Simulation summary

Q: What does DFT (r2SCAN) give for a neutral titanium vacancy (site 1 of 3) in Ti5ZnAl4 in P4/mmm (40-atom simulation cell, with respect to the elemental phases)?
A: The energy of formation is 1.94 eV.

Task: estimate the optB86b-vdW result for neutral antisite iridium on the magnesium sublattice (next to 3 Ir and 5 Rh) in Mg4IrRh3 in R-3m (32-atom simulation cell, with respect to the elemental phases) (remark: doubtful: it includes the strain energy of another functional's geometry).
Answer: energy of formation 0.80 eV

Task: estimate the DFT (PBEsol) result for a neutral carbon interstitial defect in Ta4Cr9 in R-3m (Cr-rich limit, 52-atom supercell).
Answer: energy of formation 0.26 eV

Q: What does PET-OMAD-S (machine-learned potential) give for a neutral Ag vacancy (5-fold site) in La2Ag3InAl4 in P-4m2 (30-atom cell, from the pure elements)?
A: The energy of formation is 0.64 eV.

Task: estimate the DFT (r2SCAN) result for a neutral yttrium interstitial in Y8CoIn3 in P6_3mc (24-atom simulation cell, with respect to the elemental phases).
Answer: energy of formation 3.48 eV

Q: What does PET-OMat-S (machine-learned potential) give for neutral antisite tungsten on the niobium sublattice (site 3 of 6) in Nb14WRh in Cmmm (32-atom simulation cell, with respect to the elemental phases)?
A: The energy of formation is -0.01 eV.

Task: estimate the hybrid DFT (HSE06) result for a neutral palladium vacancy in ZrPtPdIn in F-43m (32-atom simulation cell, with respect to the elemental phases) (remark: doubtful: it includes the strain energy of another functional's geometry).
Answer: energy of formation 1.27 eV

Q: What does PET-OMat-S (machine-learned potential) give for a neutral arsenic vacancy (site 2 of 2) in La6As3TeSe2 in P-1 (36-atom simulation cell, with respect to the elemental phases)?
A: The energy of formation is 4.02 eV.

Task: estimate the SevenNet-l3i5+D3(BJ) (machine-learned potential) result for a neutral indium vacancy (site 2 of 6) in In8P7As in Amm2 (32-atom simulation cell, with respect to the elemental phases).
Answer: energy of formation 2.96 eV

Q: What does MACE-MPA-0+D3(BJ) (machine-learned potential) give for a neutral oxygen vacancy (5-fold site) in Sr2ScRuO6 in C2/m (30-atom simulation cell, with respect to the elemental phases) (remark: not the ground state)?
A: The energy of formation is 3.67 eV.

Q: What does r2SCAN+D3(BJ)-ATM give for a neutral sulfur vacancy (site 2 of 4) in a sheet of ScPS4 (scandium thiophosphate) (36-atom simulation cell, with respect to the elemental phases)?
A: The energy of formation is 1.48 eV.

Q: What does SCAN+rVV10 give for a neutral nitrogen vacancy (site 2 of 3) in Ga6AlN3P4 in R3m (56-atom simulation cell, with respect to the elemental phases) (remark: doubtful: it includes the strain energy of another functional's geometry)?
A: The energy of formation is 2.85 eV.

Q: What does DFT (r2SCAN) give for a neutral indium vacancy in Rh6In3B2Sn2 in P-62m (26-atom simulation cell, with respect to the elemental phases)?
A: The energy of formation is 2.70 eV.

Task: estimate the PET-OMat-S (machine-learned potential) result for a neutral As-on-Ga antisite (site 6 of 6) in Ga6PAs4Sb in Cm (36-atom cell, from the pure elements).
Answer: energy of formation 1.74 eV

Q: What does r2SCAN+rVV10 give for a neutral nitrogen interstitial defect in Mg6Pd5Sn in C2/m (24-atom simulation cell, with respect to the elemental phases) (remark: doubtful: it includes the strain energy of another functional's geometry)?
A: The energy of formation is 0.48 eV.

Q: What does r2SCAN+D3(BJ)-ATM give for a neutral hydrogen interstitial defect in ScCu2O4 in I4_1/a (28-atom simulation cell, with respect to the elemental phases) (remark: doubtful: it includes the strain energy of another functional's geometry)?
A: The energy of formation is -0.27 eV.

Q: What does N12 give for a neutral copper vacancy (next to 2 Au and 10 Cu) in AuCu5 in P-62m (Cu-rich limit, 36-atom supercell) (remark: doubtful: it includes the strain energy of another functional's geometry)?
A: The energy of formation is 1.08 eV.

Q: What does AM05 give for a neutral Co-on-Se antisite in CoPSe in P213 (48-atom cell, from the pure elements) (remark: doubtful: it includes the strain energy of another functional's geometry)?
A: The energy of formation is 3.39 eV.

Task: estimate the DFT (r2SCAN) result for a neutral Y vacancy (next to 2 Sn and 4 Te) in Y5SnTe4 in I4/m (30-atom cell, from the pure elements).
Answer: energy of formation 1.64 eV

Q: What does DFT (PBEsol) give for a neutral carbon interstitial defect in ThAsS in P4/nmm (24-atom simulation cell, with respect to the elemental phases) (remark: doubtful)?
A: The energy of formation is 3.01 eV.

Q: What does DFT (PBEsol) give for a neutral nickel vacancy (site 3 of 4) in Ni9Sn2Sb in I4/mmm (48-atom simulation cell, with respect to the elemental phases)?
A: The energy of formation is 0.56 eV.

Task: estimate the hybrid DFT (HSE06) result for a neutral Ga vacancy (site 5 of 6) in In2Ga6AsSb7 in Cm (48-atom cell, from the pure elements) (remark: doubtful: it includes the strain energy of another functional's geometry).
Answer: energy of formation 3.21 eV

Q: What does DFT (r2SCAN) give for a neutral lithium interstitial defect in Cu2HfAs2 in P-3m1 (30-atom simulation cell, with respect to the elemental phases)?
A: The energy of formation is -0.28 eV.

Q: What does DFT (r2SCAN) give for a neutral Te vacancy in Pb2CdSeTe2 in P-3m1 (24-atom cell, from the pure elements)?
A: The energy of formation is 2.22 eV.

Q: What does DFT (PBEsol) give for a neutral cadmium vacancy in Cd2Hg5Te7 in I-4m2 (28-atom simulation cell, with respect to the elemental phases)?
A: The energy of formation is 2.31 eV.

Task: estimate the PET-OMAD-S (machine-learned potential) result for neutral antisite lanthanum on the ruthenium sublattice in La2RuZn3 in R-3m (24-atom simulation cell, with respect to the elemental phases).
Answer: energy of formation 0.89 eV

Q: What does DFT (r2SCAN) give for a neutral oxygen vacancy in scheelite-type calcium selenate (24-atom simulation cell, with respect to the elemental phases)?
A: The energy of formation is 1.29 eV.

Task: estimate the DFT (PBEsol) result for neutral antisite tin on the silver sublattice in LaAg2Sn2 in I4/mmm (25-atom simulation cell, with respect to the elemental phases).
Answer: energy of formation 1.05 eV

Q: What does hybrid DFT (HSE06) give for neutral antisite iron on the aluminum sublattice (site 2 of 2) in LaFeAl2O6 in R3 (40-atom simulation cell, with respect to the elemental phases) (remark: not the ground state; doubtful: it includes the strain energy of another functional's geometry)?
A: The energy of formation is 3.70 eV.

Q: What does DFT (r2SCAN) give for a neutral tin interstitial in MgYSn2 in I4/mmm (36-atom simulation cell, with respect to the elemental phases) (remark: doubtful)?
A: The energy of formation is 1.69 eV.

Q: What does DFT-LDA give for a neutral Zn vacancy in Ti3Zn2N in P4132 (24-atom cell, from the pure elements) (remark: doubtful: it includes the strain energy of another functional's geometry)?
A: The energy of formation is 2.55 eV.

Task: estimate the hybrid DFT (HSE06) result for a neutral Cr-on-Mn antisite in Mn2Cr3GaS8 in R-3m (28-atom cell, from the pure elements) (remark: doubtful: it includes the strain energy of another functional's geometry).
Answer: energy of formation 1.29 eV